diamond cubic silicon (space group Fd-3m), substitutional C next to substitutional Te, charge 0, atom: Te with 3 Si at 2.58 Å and 1 C at 3.06 Å, part of the defect / PBEsol ΔSCF on r²SCAN geometries (remark: such values missed their lab check, which had only other elements; one k-point can split like atoms by about 0.3 eV) / core-level Te 3d binding-energy shift (relative to Te on Si's site at charge +2) -1.23 eV